DFT results

We ran rev-vdW-DF2 on Mo(N(CH3)2)3 adsorbed on Mo(321) and found that its shortest bond from adsorbate Mo to surface Mo is 2.48 Å, its d(N_ads–Mo_surf), shortest is 2.14 Å, its d(C_ads–Mo_surf), shortest is 2.59 Å, its d_max(Mo-N) within the adsorbate is 2.37 Å and its d_max(C-N) within the adsorbate is 1.48 Å.

When Mo(NH2)Cl2 bound to the (001) face of β-Mo2N terminated by both molybdenum and nitrogen is calculated with rev-vdW-DF2 (remark: some starts fell apart, so it may be short-lived), the shortest bond from adsorbate Mo to surface Mo is 2.33 Å, the d(Cl_ads–Mo_surf), shortest is 2.45 Å, the d(N_ads–Mo_surf), shortest is 2.14 Å, the d_max(Mo-Cl) within the adsorbate is 2.79 Å, the d_Mo–N of the adsorbed species is 2.09 Å and the d_N–H of the adsorbed species is 1.03 Å.